Simulation summary

## hexagonal Zn3PdIrNa (space group P-6m2, no. 187)
DFT-r2SCAN results
volumetric mass density: 8.48 g/cm^3
decomposition energy (negative if stable): 101 meV atom⁻¹
cohesive energy per atom: 3.03 eV atom⁻¹
total DOS at the Fermi energy: 0.27 per eV per atom